Computed values

We ran HSE on substitutional Ni on the Hf site (Ni_Hf) in monoclinic hafnium oxide (#14) (net magnetization 2 μB (q = -2), 1 μB (q = -3)) (remark: one vibration describes it poorly; such values missed their lab check) and found that its Huang–Rhys factor S for relaxation in charge state -2 from the geometry of charge state -3 is 58, its effective mode energy in charge state -2, one-dimensional -2/-3 configuration coordinate is 24 meV and its effective mode energy in charge state -3, one-dimensional -2/-3 configuration coordinate is 18 meV.

When Ru(tmm)(CO)3 adsorbed on Ru(0001) (tmm: trimethylenemethane) is calculated with detailed balance with unit sticking on RPBE//rev-vdW-DF2 (remark: the same calculation in rev-vdW-DF2 missed its lab check on binding energies; some starts fell apart, so it may be short-lived), the log10 k_des(200 °C) in s⁻¹ is 6.5, the log10 k_des(300 °C) in s⁻¹ is 8.5 and the log10 k_des(400 °C) in s⁻¹ is 9.9.